formula & space group & case & functional & remark & result & observed \\
\hline
La3NiPt & P21/m & - & r2SCAN & - & electric field gradient V_zz at Pt -21.0 ×10²¹ V/m²; quadrupole asymmetry parameter for platinum 0.15 & - \\
ruthenium aluminum boride (Ru4Al3B2) & No. 123 & - & r2SCAN & - & smallest principal Drude plasma energy ħω_p 2.83 eV & - \\
Li-Au compound Li15Au4 & No. 220 & - & r2SCAN & - & electric field gradient V_zz at Au -2.56 ×10²¹ V/m²; quadrupole asymmetry parameter for gold 0.00; abs(C_Q) for Au 33.9 MHz; frequency of the uppermost Au NQR line 17.0 MHz & - \\
Ba-Au-Zn compound Ba2Au3Zn6 & No. 189 & 197Au Mössbauer spectrum & r2SCAN & - & Mössbauer quadrupole splitting of gold 2.47 mm/s; electric field gradient V_zz at Au 21.0 ×10²¹ V/m²; quadrupole asymmetry parameter for gold 0.84 & - \\
BaAuAl & P213 & - & r2SCAN & - & electric field gradient V_zz at Au 42.4 ×10²¹ V/m²; quadrupole asymmetry parameter for gold 0.00 & - \\
Zr-Pt-In compound Zr2PtIn & No. 123 & - & r2SCAN & - & electric field gradient V_zz at Pt -17.4 ×10²¹ V/m²; quadrupole asymmetry parameter for platinum 0.00 & - \\
KHgC2N2I & No. 63 & - & r²SCAN+rVV10 & - & electric field gradient V_zz at Hg -85.9 ×10²¹ V/m²; quadrupole asymmetry parameter for mercury 0.08 & - \\
Sc2Mg2AuHgZn2 & P-4m2 & 197Au Mössbauer spectrum & r2SCAN & - & Mössbauer quadrupole splitting of gold -0.10 mm/s & - \\
yttrium telluride (Y2Te) & No. 12 & - & r²SCAN+rVV10 & - & quadrupole asymmetry parameter for tellurium 0.23 & - \\
TaCoAu & Cmcm & - & r²SCAN+SOC & - & Ta orbital magnetic moment (spin quantization axis along [0 −0.04 1]) -0.009 μ_B; Co orbital magnetic moment (spin quantization axis along [0 −0.04 1]) 0.075 μ_B; m_orb(Ta) for M ∥ [032] -0.007 μ_B; m_orb(Co) for M ∥ [032] 0.072 μ_B & - \\
A15 Nb3Sn & Pm-3n & - & MS2 & - & net spin moment 0.0 Bohr magnetons per atom & - \\
Bi2Ge2Te5 & No. 160 & electrons as charge carriers & HSE06+SOC & - & S (600 K, doping 1e+18 cm⁻³) 6 μV/K & - \\
Mg-Au-Zn compound MgAuZn2 & No. 59 & - & r2SCAN & - & electric field gradient V_zz at Au -5.06 ×10²¹ V/m²; quadrupole asymmetry parameter for gold 0.40 & - \\
Sr2MgMoO6 (strontium magnesium molybdate) & No. 87 & Li substitutional on Sr & r²SCAN with HSE06 band edges & - & emission bandwidth at 300 K for electron capture by a center of charge 0 0.65 eV & - \\
BiSe2(100) covered by Ni3P(110) & - & - & r²SCAN+rVV10 & - & interface dipole (ID) -0.72 eV & - \\
Ti-Pd-Al compound TiPd5Al4 & No. 123 & - & r²SCAN+SOC & - & Ti orbital moment for magnetization along the c axis -0.012 μ_B & - \\
ZnFe2O4 (ZFO) & No. 160 & - & r2SCAN & - & magnetic ordering (Curie) temperature 332 K; magnetic transition temperature (MFA) 623 K; magnon stiffness 103 meV Å²; micromagnetic exchange stiffness 2.8 pJ/m & ZnFe2O4 (spinel, Fd-3m): Curie temperature = 60 °C (rapidly quenched; otherwise nonmagnetic) \\
strontium nickel titanium oxide (SrNi2Ti2O7) & No. 42 & - & r2SCAN & - & Neel temperature 163 K; magnetic transition temperature (MFA) 331 K; magnon energy bandwidth 97 meV; spin-wave velocity along the fastest direction 40 km s⁻¹; spin-wave velocity along the slowest direction 3.8 km s⁻¹ & - \\
potassium barium protactinium oxide (K4Ba3PaO8) & No. 12 & - & r²SCAN shifted to the HSE06 gap & - & n(589 nm) 2.00 & - \\
SnHPO4 (tin(II) hydrogen phosphate) & No. 14 & N substitutional on O, position 4e, fractional coordinates 0.49, 0.08, 0.77, with the crystal's decomposition phases as atomic reservoirs & r²SCAN+rVV10 with HSE06 band edges & further charges may be stable & formation energy with the Fermi level at midgap 1.02 eV & - \\
SrZn2As2O8 & No. 14 & Mn substitutional on Zn, Wyckoff position 4e (0.43, 0.07, 0.72), at the chemical potential limit most favorable to the defect & r²SCAN with HSE06 band edges & further charges may be stable & formation energy with the Fermi level at midgap 0.45 eV & - \\
double perovskite MoMgBa2O6 & - & K substitutional on Ba, at the chemical potential limit most favorable to the defect & r²SCAN with HSE06 band edges & - & formation energy with the Fermi level at midgap 0.93 eV & - \\
La-Mg-Zn compound La3MgZn & No. 63 & - & r2SCAN & - & electric field gradient V_zz at Mg -0.09 ×10²¹ V/m²; quadrupole asymmetry parameter for magnesium 0.38; abs(C_Q) for Mg 0.420 MHz; frequency of the uppermost Mg NQR line 0.123 MHz; electric field gradient V_zz at Zn 0.10 ×10²¹ V/m²; quadrupole asymmetry parameter for zinc 0.20 & - \\
rhombohedral perovskite NiLaO3 & - & - & r2SCAN & - & magnon stiffness 373 meV Å²; micromagnetic exchange stiffness 2.6 pJ/m & - \\
calcium rhodium silicide (CaRh3Si2) & No. 74 & - & r2SCAN & - & lowest plasmon energy ħω_pl 18.41 eV & - \\
titanium iridium silicide (TiIrSi) & No. 62 & - & r2SCAN & - & lowest plasmon energy ħω_pl 21.02 eV; width of the photon-energy range with hyperbolic dispersion 0.00 eV & - \\
Mo-Co-Ni compound MoCoNi2 & No. 63 & - & r²SCAN+SOC & - & magnetocrystalline anisotropy K 0.28 MJ/m³; anisotropy energy E_ani 0.082 meV per magnetic atom & - \\
La2SiO5 (lanthanum oxyorthosilicate) & No. 14 & interstitial O, at the chemical potential limit most favorable to the defect & r²SCAN with HSE06 band edges & - & formation energy at the VBM for charge state +2 0.47 eV; formation energy at the VBM for charge state +1 0.78 eV & - \\
rubidium hafnium sulfide (Rb4Hf3S14) & No. 15 & - & r²SCAN+rVV10 shifted to the HSE06 gap & - & energy at which direct absorption first reaches 10 per micrometre 3.62 eV & - \\
Ga2HgTe2S2 & No. 5 & - & r²SCAN+rVV10 & - & electric field gradient V_zz at Hg -15.8 ×10²¹ V/m²; quadrupole asymmetry parameter for mercury 0.09; abs(C_Q) for Hg 148 MHz; frequency of the uppermost Hg NQR line 74.2 MHz & - \\
barium gallium oxide (Ba4Ga2O) & No. 11 & - & r²SCAN+rVV10 & - & atomic volume 36 A^3/atom & - \\
manganese cobalt boride (Mn3CoB4) & No. 6 & - & r²SCAN+SOC & - & magnetocrystalline anisotropy K 0.088 MJ/m³; anisotropy energy E_ani 0.0090 meV per magnetic atom; anisotropy field 0.18 T; magnetic hardness parameter √(K/(μ₀M_s²)) 0.28; upper limit of the energy product 149 kJ/m³ & - \\